DFT results

LDA gives L21 Co₂FeSi (remark: doubtful) a density of states within about 0.2 eV of the Fermi energy of 1.082 states/eV per atom and a spin polarization around the Fermi energy of -62.15 %.
LDA gives a titanium(II) oxide(112̄0) slab (space group No. 187) (4.2 Å thick layer) a density of states within about 0.2 eV of the Fermi energy of 1.138 states/eV per atom.
PBE predicts that a BaIn₄(100) slab (space group No. 139) (7.4 Å thick layer) has a density of states within about 0.2 eV of the Fermi energy of 0.720 states/eV per atom.
PBE predicts that an iron diantimonide(010) slab (space group No. 58) (6.5 Å thick layer) has a density of states within about 0.2 eV of the Fermi energy of 1.001 states/eV per atom, a spin polarization around the Fermi energy of -46.38 % and a largest on-site spin moment of 1.720 μ_B.
PBEsol predicts that Ti₂Cu (space group No. 139) has a density of states within about 0.2 eV of the Fermi energy of 0.602 states/eV per atom and an average electron speed at the Fermi level of 3.286 10⁵ m/s.
PBE predicts that Nb2AsP (space group Imm2) (remark: doubtful) has a density of states within about 0.2 eV of the Fermi energy of 0.174 states/eV per atom and an average electron speed at the Fermi level of 3.148 10⁵ m/s.
PBEsol gives a CdCrSe₂(112̄0) slab (space group No. 160) (6.2 Å thick layer) a density of states within about 0.2 eV of the Fermi energy of 0.384 states/eV per atom, a spin polarization around the Fermi energy of 99.89 % and a largest on-site spin moment of 3.662 μ_B.
r²SCAN gives a copper chromium diselenide(112̄0) slab (space group No. 160) (7.3 Å thick layer) (remark: doubtful) a density of states within about 0.2 eV of the Fermi energy of 0.169 states/eV per atom and a spin polarization around the Fermi energy of 100 %.
LDA gives a dimanganese antimonide(100) slab (space group No. 129) (7.7 Å thick layer) (remark: not the ground state; doubtful: the cells may differ in a second way, such as a distortion that only some of them made, so their differences needn't come from the stated change) a density of states within about 0.2 eV of the Fermi energy of 0.933 states/eV per atom, a spin polarization around the Fermi energy of -13.16 % and a largest on-site spin moment of 3.396 μ_B.
PBE predicts that a W₂Mo₅(0001) slab (space group No. 166) (6.3 Å thick layer) has a density of states within about 0.2 eV of the Fermi energy of 0.996 states/eV per atom.
PBE gives a L12 Zr₃Al(111) slab (10.1 Å thick layer) a density of states within about 0.2 eV of the Fermi energy of 1.499 states/eV per atom.
PBEsol gives a NbW₃(010) slab (space group No. 65) (6.7 Å thick layer) (remark: doubtful) a density of states within about 0.2 eV of the Fermi energy of 0.910 states/eV per atom.